With HISS, we obtain for a near-interface Ge dangling-bond defect in Al₂O₃/Ge(001) (three Ge neighbors) after substitution of B for the undercoordinated atom (d = 0.5 Å into Ge, interface 2: lower Ge(001)/Al₂O₃) (remark: one site in one model; not checked against measurements) a passivation reaction energy (negative if exothermic) exchanging atoms with α-rhombohedral B and Ge (Fermi level at mid-gap of Ge) of 1.09 eV.